formula; case; functional; remark; core-level Zr 3d5/2 binding energy (from the vacuum level of the adsorbate-free surface, calibrated to one measured line) [eV]
hydroxylated m-ZrO2(001) slab with 7.5 bridge-bonded OH per nm² of surface; "surface Zr atom (bonded to 6 O, and to O of the adsorbate; 1.1 Å below the adsorbate-free surface's top heavy atom) beside reacted acetylacetone (enol) (split into C5H7O2 (on Zr) and H (on O)), surface concentration Γ = 0.93 nm⁻²"; PBEsol ΔSCF on r2SCAN+rVV10 geometries; "its lab check passed, but had no case like this; its calibration, in a metal, may not carry over; other products may be lower; less sure for a transition metal in a compound"; 186.51